MGGAC run on CH₇Al₃O in P1̄, in the CH₇Ga₃O lattice finished: electron effective mass = 1.57 m_e
PBEsol run on Pb₂CaNAs in P4/mmm finished: formation energy = -0.1 eV/atom
revTPSS run on ZrTi₃N₄ in Cmmm finished: density of states within about 0.2 eV of the Fermi level = 0.399 states/eV per atom
HSE06 run on geikielite (MgTiO3) in R-3, -4.5% uniaxial strain along [0001], other dimensions held finished: calculated band gap = 5.3 eV [observed: unstrained MgTiO3 (geikielite, R-3): band gap 3.7 eV]
r2SCAN run on Ru₃Ni₂Si₅ in R3̄m finished: formation energy = -0.3 eV/atom
vdW-DF-C09 run on RbNbCl6 in C2/m (remark: doubtful) finished: electron effective mass = 1.45 m_e
LAK run on SrGeSb₂O₈ in C2/m finished: formation energy = -1.9 eV/atom
PBEsol run on NbRu₂CoAl₂ in Pmma finished: volume = 13 Å³/atom
PBEsol run on ZnInGaSe₃Te in P1, P1 ordering, 50% unlike pairs finished: formation energy = -0.5 eV/atom
PET-OMat-S (machine-learned potential) run on KTiSe₂ in C2/c finished: volume = 32 Å³/atom
r2SCAN run on orthorhombic tungstia in Pbcn, (001) plane strained biaxially by -3% finished: calculated smallest direct gap = 2.051 eV [observed: unstrained WO3 (P21/c): smallest direct gap 3.5 eV (direct optical gap, photoelectrochemical)]
HISS run on Hf4CoNi3Si4 in Pmm2 finished: volume = 16 Å³/atom
HSE06 run on La2Pt3Pd4 in Fmmm finished: calculated band gap = 0.0 eV
HSE06 run on WNi in Pmma finished: calculated band gap = 0.0 eV
PBEsol run on Au2MnSiS3Te in Cm finished: volume = 22 Å³/atom
MACE-MPA-0 (machine-learned potential) run on IrRu₇ in Fm3̄m finished: lowest optical phonon at the zone centre (negative if imaginary) = 84.36 cm⁻¹